Calculated properties

crystal	space group	functional	remark	result
CaLa₂MgFe	P4/mmm, No. 123	r2SCAN	With all its spins parallel, the crystal lies 14 meV per spin above this order in r2SCAN, which is far less than in the model. So its spins don't follow the model, and none of these values can be relied on	mean spins with what they induce (Fe) 1.02 μB
Na3Tl2TaSe6	C2/m	r²SCAN+rVV10	-	states at the Fermi level 0.13 per eV per atom